formula & system & functional & remark & energy of the initial state relative to the neutral passivated site alone and a free H atom [eV] & energy of the final state relative to the neutral passivated site alone and a free H atom [eV] \\
\hline
an As dangling bond (backed by two Ga and one As) near the interface of Al2O3 on As-terminated GaAs(001) & 1.2 Å into the GaAs from interface 1, the upper As-terminated (001) face of GaAs against Al2O3, total charge 0, reaction: among the atoms of As• + HCl, a step that breaks Cl-H and forms As-H & r2SCAN+rVV10 & one path at one site in one model; not checked against measurements & -1.35 & -3.08 \\